At the r²SCAN level, rhombohedral Mn2GaCr3Se8 (R-3m) (for T = 300 K) shows a lattice thermal conductivity of 6.9 W/(m K), an isotopically pure lattice thermal conductivity of 7.0 W/(m K), a lattice thermal conductivity in 100 nm grains of 3.5 W/(m K), a lattice thermal diffusivity of 3.8 mm²/s, an isochoric heat capacity of 1.79 MJ/(m³ K) and a heat capacity weighted anharmonic linewidth percent of frequency of 0.89.

According to r²SCAN, antiferroelectric Pb2MgWO6 (for T = 300 K) has a lattice thermal conductivity of 1.2 W/(m K), an isotopically pure lattice thermal conductivity of 1.2 W/(m K), a lattice thermal conductivity in 100 nm grains of 1.1 W/(m K), a lattice thermal diffusivity of 0.48 mm²/s, an isochoric heat capacity of 2.57 MJ/(m³ K) and a heat capacity weighted anharmonic linewidth percent of frequency of 6.3.